## pristine W(110), tris(cyclopentadienyl)lanthanum adsorbed on a full inhibitor layer of aniline (bound by aniline → C6H6N* + ½ H2; 2.7 per nm²), less one molecule per cell,, lateral cell area: 1.48 nm²
transition-state theory on optB88-vdW//r²SCAN+rVV10 results
remark: not checked against measurements; with estimated vibrations
activation energy for molecular desorption from the Arrhenius equation at 250 °C: 1.75 eV
log10 of the molecular desorption rate constant in s⁻¹ at 150 °C: -1.3
log10 of the molecular desorption rate constant in s⁻¹ at 250 °C: 2.7
log10 of the molecular desorption rate constant in s⁻¹ at 350 °C: 5.4

## clean (010) surface of orthorhombic NiSi (Pnma, b < a and b < c), reaction Hf(NMe2)4 → C8H23HfN4* + H* (by C-H scission; Hf(NMe2)4 = tetrakis(dimethylamido)hafnium) at a full inhibitor layer of aniline (bound by aniline → C6H6N* + H*; 2.7 per nm²), less one molecule per cell,, 1.13 nm² periodic slab, gas held at 10 Pa
transition-state theory on r²SCAN+rVV10 results
remark: not checked against measurements; an unconfirmed saddle; assumes that the H is carried off; the slab has a lower form; with estimated vibrations
common logarithm of the net per-site reaction rate in s⁻¹ at 150 °C, competition from other reactions ignored: -8.0
common logarithm of the net per-site reaction rate in s⁻¹ at 250 °C, competition from other reactions ignored: -8.0
common logarithm of the net per-site reaction rate in s⁻¹ at 350 °C, competition from other reactions ignored: -8.0

## TiN(111), with a full layer of O in the places of the next N, and H on one O in three, reaction O-H* + Hf(NMe2)4 → O-Hf(NMe2)3* + HNMe2 (Hf(NMe2)4 = tetrakis(dimethylamido)hafnium) at a full inhibitor layer of 3-hexyne (bound by hexyne + H* → C6H11*; 3.1 per nm²), 1.62 nm² cell
rev-vdW-DF2//r²SCAN+rVV10 results
remark: not checked against measurements; from a constrained structure, not a true saddle
ΔETS (vs. separated reactants): 5.41 eV
activation energy Ea referenced to the adsorbed state: 6.01 eV

## amorphous SiO₂ surface bearing 4.1 OH groups per nm², reaction O-H* + Ru(EtCp)2 → O-Ru(EtCp)* + EtCpH (Ru(EtCp)2 = bis(ethylcyclopentadienyl)ruthenium) at a full inhibitor layer of (diethylamino)trimethylsilane (bound by SiMe3(NEt2) + H* → SiC3H9* + C4H11N; 2.8 per nm²), less one molecule per cell,, 1.45 nm² periodic slab, gas held at 10 Pa
transition-state theory on rev-vdW-DF2//r²SCAN+rVV10 results
remark: not checked against measurements; one patch of a glass that a learned potential made; the slab has a lower form; with estimated vibrations
decadic logarithm of the rate constant for release of the gaseous product from the surface in s⁻¹ at 250 °C: 11.2

## pristine Mo(110), reaction MoO2Br2 → MoOBr2* + O* at a full inhibitor layer of butanethiol (bound by BuSH → C4H9S* + ½ H2; 5.9 per nm²), 1.54 nm² periodic slab, gas held at 10 Pa
transition-state theory on r²SCAN+rVV10 results
remark: not checked against measurements; from a constrained structure, not a true saddle; the adsorbed precursor is ionized, so this holds only at about one per cell; the inhibitors move aside, over an unknown barrier; the top may be a constrained point on the way into the layer; with estimated vibrations
log10 of the first-order pre-exponential factor for reaction of the adsorbed species in s⁻¹ at 400 °C: 12.4
log10 k_fwd (k_fwd in s⁻¹, adsorbed reactant) at 400 °C: -4.9

## wurtzite CoO(0001) with 5.7 bridging OH per nm² (a model of cobalt's native oxide), reaction Ru(tmm)(CO)3 → Ru(tmm)(CO)2* + CO (Ru(tmm)(CO)3 = tricarbonyl(trimethylenemethane)ruthenium) at a full inhibitor layer of aniline (bound by aniline + OH* → C6H6N* + H2O; 3.6 per nm²), 1.40 nm² cell
HSE06-D3(BJ)//r²SCAN+rVV10 results
remark: not checked against measurements
ΔE, separated reactants → adsorbed products: 1.92 eV
reaction energy from the separated reactants to the separated products: 1.81 eV

## amorphous HfO₂ surface bearing 6.7 OH groups per nm², reaction O-H* + Si3H8 → O-SiH2(SiH3)* + SiH4, lateral cell area: 1.19 nm²
r²SCAN+rVV10 results
remark: this method missed its lab check on barriers; one patch of a glass that a learned potential made
activation energy Ea referenced to the adsorbed state: 1.08 eV
ΔETS (vs. separated reactants): 0.30 eV

## non-crystalline Si₃N₄ with 4.3 surface NH₂ and 4.3 surface NH per square nanometer, reaction [C5H7O2]* + Ru(cymene)(chd) → [C5H7O2]Ru(cymene)* + chd (Ru(cymene)(chd) = (1,3-cyclohexadiene)(p-cymene)ruthenium) at a full inhibitor layer of acetylacetone (enol) (bound by Hacac + NH2* → C5H7O2* + NH3; 3.4 per nm²), less one molecule per cell,, 1.16 nm² periodic slab, gas held at 10 Pa
transition-state theory on HSE06-D3(BJ)//r²SCAN+rVV10 results
remark: not checked against measurements; from a constrained structure, not a true saddle; its edge-sharing tetrahedra may be unusually reactive; one patch of a glass that a learned potential made; the products lie above the transition state; the slab has a lower form; with estimated vibrations
log10 of the reaction probability at 250 °C: -25.6

## pristine Ru(0001), reaction AlH3(NMe3) → AlH2(NMe3)* + H* (AlH3(NMe3) = trihydrido(trimethylamine)aluminium) at a full inhibitor layer of butanethiol (bound by BuSH → C4H9S* + ½ H2; 5.7 per nm²), less one molecule per cell,, lateral cell area: 1.57 nm²
optB88-vdW//r²SCAN+rVV10 results
remark: not checked against measurements; other bonds change too
ΔE, separated reactants → adsorbed products: -1.64 eV

## Si-OH/Ge-H-terminated Si₀.₅Ge₀.₅(100), every dimer having OH on its Si and H on its Ge, on alternate sides of the row, MoF6 adsorbed, lateral cell area: 1.22 nm²
transition-state theory on optB88-vdW//r²SCAN+rVV10 results
remark: not checked against measurements; an electron probably moves on adsorption; one random arrangement of the alloy
activation energy for molecular desorption from the Arrhenius equation at 250 °C: 1.03 eV
log10 of the molecular desorption rate constant in s⁻¹ at 150 °C: 3.4
log10 of the molecular desorption rate constant in s⁻¹ at 250 °C: 5.8
log10 of the molecular desorption rate constant in s⁻¹ at 350 °C: 7.4
log10 of the molecular desorption rate constant in s⁻¹ at 450 °C: 8.5

## amorphous Ta₂O₅ with 4.7 OH per nm² plus the O-MoO₂Br* groups left by O-H* + MoO₂Br₂ → O-MoO₂Br* + HBr, reaction MoO2Br* + H2 → MoHO2* + HBr, 1.27 nm² periodic slab, gas held at 10 Pa
transition-state theory on ωB97M-V//r²SCAN+rVV10 results
remark: not checked against measurements; one patch of a glass that a learned potential made; the precursor's own reaction is doubtful; the slab has a lower form
log10 kr (reverse reaction, kr in s⁻¹) at 250 °C: 6.7
activation energy from the local Arrhenius slope for gaseous product desorption at 250 °C: 0.22 eV
decadic logarithm of the rate constant for release of the gaseous product from the surface in s⁻¹ at 250 °C: 12.7
log10 of the reaction probability at 250 °C: -18.2

## distorted cubic TaN(100), bare, reaction Ru(chd)(CO)3 → C9H7O3Ru* + H* (by C-H scission, on the surface's metal atoms; Ru(chd)(CO)3 = tricarbonyl(1,3-cyclohexadiene)ruthenium), 1.54 nm² periodic slab, gas held at 10 Pa
transition-state theory on optB88-vdW//r²SCAN+rVV10 results
remark: r2SCAN+rVV10 missed its lab check on sticking probabilities; a structure isn't fully relaxed; its electronic state is in doubt; other bonds change too; the ideal slab's distortion is peculiar to this cell
Arrhenius parameter Ea for the rate constant from the adsorbed state at 250 °C: 1.07 eV
log10 k_fwd (k_fwd in s⁻¹, adsorbed reactant) at 250 °C: 2.9
log10 kr (reverse reaction, kr in s⁻¹) at 250 °C: 3.6
log10 of the reaction probability at 250 °C: 0.0